Calculated properties

Compound  Space group  System  Functional  Remark  Result
Zn6S3Se2Te  P-4m2  -  B1WC  -  calculated Eg (direct) 2.032 eV
C₅CrSi₃Ti  #156  -  HSE06  -  magnetic moment per atom 0.20 μB/atom
Ni₂Sc₃Zn  #123  under biaxial strain of +1.2% in the (100) plane  r²SCAN  -  lowest zone-centre optic mode frequency (negative when imaginary) 92.10 cm⁻¹
ordered Cd₀.₇₅Mg₀.₂₅S₀.₅Te₀.₅  #160  -  r²SCAN  -  calculated energy band gap 0.55 eV
YNi2Ga  R-3m  -  WC  -  DOS near EF (about ±0.2 eV) 0.614 states/eV per atom; ⟨vF⟩ 4.809 10⁵ m/s
O₆SeSnSr  #149  -  LDA  -  electron effective mass m* 0.45 mₑ
CdO₆Sn₂Sr  #146  -  PBEsol  -  bulk modulus 151 GPa
Ca₅O₆V  #12  uniaxially strained by +2% along [010], zero transverse strain  HSE06  not the ground state  average distance from each atom to its closest neighbor 2.319 Å; shortest V–X distance (X in the first shell) 2.272 Å; distance from vanadium to the furthest atom in its first coordination sphere 2.307 Å